At the SevenNet-l3i5 (machine-learned potential) level, RhSbO4 (space group P21/c) (remark: without LO-TO splitting) shows a highest-frequency Γ mode without LO–TO splitting of 680 cm^-1.
At the DFT-PBEsol level, neutral v_Mg in monoclinic MgMnO2 (space group C2/m, No. 12) (32-atom cell, from the pure elements) shows an E_f of 2.42 eV.
According to DFT-PBEsol, As_Al in D0c AlPt3 (1 in 8) has a unit cell dimension a of 5.465 Å, a c-axis length of 7.851 Å, a ⟨d⟩ from the doped site to its 12 NNs of 2.769 Å and a ΔV/V (per-atom volumes) of 0.682 %.
At the vdW-DF2 level, Po substituting for Te (site 1 of 2) in W2S2SeTe (space group P3m1) (1 in 8) (remark: doubtful: it includes the strain energy of another functional's geometry) shows a substitution energy E_sub of 0.71 eV.
According to SG4, a tetragonal Co2Ge2Y(100) slab (space group P4/nmm, No. 129) (4.0 Å film) has a surface energy per unit area of 1.70 J/m2.
According to hybrid DFT (HSE06), a monoclinic CHf4N5Zr2(010) slab (space group C2/m, No. 12) (14.5 Å film) has a calculated band gap of 0.00 eV.
According to AM05, a hexagonal Ca5Mg(11-20) slab (space group P-6m2, No. 187) (3.8 Å film) (remark: doubtful: it includes the strain energy of another functional's geometry) has a surface energy per unit area of 0.72 J/m2.
According to BEEF-vdW, orthorhombic Ba2CaF18Ti3 (space group Immm, No. 71) (remark: doubtful: it includes the strain energy of another functional's geometry) has an E_f of -3.74 eV/atom.